Computed values

Crystal  Symmetry  System  Method  Remark  Result
trigonal Ga2InP2Sb  P3m1  -  GGA-PBEsol  -  density of states within about 0.2 eV of the Fermi level 0.158 states/eV per atom
triclinic Zn5Cd5S2Te8  P1  -  GGA-PBEsol  -  lattice constant a 4.335 Å; lattice constant b 7.538 Å; lattice constant c 17.93 Å
Ni3Al4  C2/m  (001) surface, 9.1 Å film  GGA-PBE  doubtful  density of states within about 0.2 eV of the Fermi level 0.556 states/eV per atom
tetragonal WVGe2Si2  P4/mmm  (110)-oriented surface, 9.1 Å thin film  PET-OMAD-S (machine-learned potential)  -  surface energy 2.0 J/m2
millerite (nickel(II) sulfide)  R3m  (11-20)-oriented surface, 14.1 Å thin film  GGA-PBE  -  surface energy 0.7 J/m2
rhombohedral GeSb2Te4 (GST124)  R3m  -  r2SCAN+rVV10  -  volume 31 Å³/atom
FeCoSi4  R-3m  (11-20) surface, 7.6 Å film  GGA-PBEsol  doubtful  surface energy 1.9 J/m2
tetragonal SrF2 (strontium fluoride)  I4/mmm  v_Sr⁰ defect, 24-atom supercell at -2.25% (001) epitaxial strain  mBJ  -  net spin moment of the cell 2 μB; largest spin moment on one atom 0.252 μB
MgZn2O3  P3m1  neutral Zn vacancy (site 4 of 4), 36-atom cell, from the pure elements  GGA-PBEsol  -  defect formation energy 5.5 eV
monoclinic AgAlCl4 (silver tetrachloroaluminate)  C2/m  two-dimensional structure, 2 layers thick  DFT-LDA  -  ionization energy 6.7 eV
rhombohedral Cu3AuOS  R3m  (11-20)-oriented surface, 9.8 Å thin film  optB88-vdW  -  electron affinity 4.7 eV
orthorhombic GeSi2  Imm2  (010)-oriented surface, slab thickness 17.7 Å, H-passivated  PBE+rVV10L  -  electron affinity 3.8 eV
CdZnO2  Pmc21  -  GGA-PBEsol  -  lattice constant a 3.380 Å; lattice constant b 5.990 Å; lattice constant c 5.491 Å; density 6.267 g/cm³; mean distance to the nearest neighbour 2.025 Å; shortest distance between two atoms 1.961 Å
orthorhombic In2Ru  Fddd  v_In⁰ defect, 24-atom supercell, In-rich conditions  PET-OMat-S (machine-learned potential)  -  defect formation energy 0.5 eV
tetragonal ZrHf3N4  P4/mmm  B_N defect (next to 2 Hf and 4 Zr), on 1 of 16 sublattice sites  TPSS  -  density of states within about 0.4 eV of the Fermi level 0.287 states/eV per atom
orthorhombic TeO3 (tellurium trioxide)  Pnma  (100)-oriented surface, 5.3 Å thin film  RPBE  doubtful: it includes the strain energy of another functional's geometry  surface energy 0.9 J/m2
trigonal In2PSb  P3m1  v_In⁰ defect (next to 3 P and 1 Sb), 36-atom supercell  GGA-PBE  doubtful  net spin moment of the cell 0.370 μB; largest spin moment on one atom 0.025 μB
rhombohedral CdSrF4  R-3m  (11-20)-oriented surface, 4.0 Å thin film  GGA-PBEsol  -  surface energy 0.4 J/m2
trigonal Cr2C (dichromium carbide)  P-3m1  (10-10)-oriented surface, 7.3 Å thin film  GGA-PBE  doubtful  work function 3.3 eV
tetragonal Ru2LaP2  I4/mmm  (101)-oriented surface, 11.3 Å thin film  DFT-LDA  doubtful: it includes the strain energy of another functional's geometry  surface energy 1.9 J/m2
tetragonal AlInLi2S4  I-4  v_Li⁰ defect (site 2 of 2), 32-atom supercell  GGA-PBEsol  -  calculated widest gap near the Fermi level 2.732 eV; calculated gap between filled and empty levels 0.000 eV
monoclinic BiSbSTe2  Pm  (010)-oriented surface, 14.7 Å thin film  r²SCAN  doubtful: it includes the strain energy of another functional's geometry  surface energy 0.3 J/m2
trigonal W2NbTaC4  P3m1  Nb_Ta⁰ defect, 32-atom supercell, referenced to the pure elements  AM05  doubtful: it includes the strain energy of another functional's geometry  defect formation energy 0.2 eV
trigonal Hf4S2Se3Te3  P3m1  Zr_Hf defect (site 3 of 4), on 1 of 12 sublattice sites  r2SCAN+D3(BJ)  doubtful  density of states within about 0.4 eV of the Fermi level 0.115 states/eV per atom